Computed values

- ScGa2As2Te2 (P-3m1), (0001) surface: r²SCAN+rVV10 surface energy σ 0.1 J m⁻²
- ZnGeN2 (P-4m2), (210) surface: r2SCAN surface energy σ 2.1 J m⁻²
- CsAcO2 (cesium actinium oxide) (R-3m), (0001) surface: r²SCAN+rVV10 (remark: may be polar) surface energy σ 1.3 J m⁻²
- Sr3P2O (P4/mbm), (310) surface: r2SCAN surface energy σ 0.8 J m⁻²
- Sr2SnO4 (strontium tin oxide) (Cmce), (001) surface: r2SCAN surface energy σ 1.1 J m⁻²
- Ra9Pd6O2 (radium palladium oxide) (R-3), (02-21) surface: r2SCAN surface energy σ 0.4 J m⁻²
- ordered CoAsTe0.5Se0.5 (P2_1), (100) surface, no spin: r²SCAN+rVV10 surface energy σ 1.2 J m⁻²
- Ga9As8N (P1), (001) surface: r2SCAN surface energy σ 0.8 J m⁻²
- Hf2AlN MAX phase, (10-11) surface: r²SCAN+rVV10 surface energy σ 2.1 J m⁻²
- Al3IrTe6 (aluminum iridium telluride) (P-31c), (11-20) surface: r²SCAN+rVV10 (remark: perhaps lowered by a distortion) surface energy σ 0.4 J m⁻²
- Cs2Rb2PdTe2Cl2 (Cmmm), (131) surface: r²SCAN+rVV10 surface energy σ 0.4 J m⁻²
- Nb4Pb2C3 (niobium lead carbide) (P-3m1), (0001) surface: r²SCAN+rVV10 surface energy σ 0.2 J m⁻²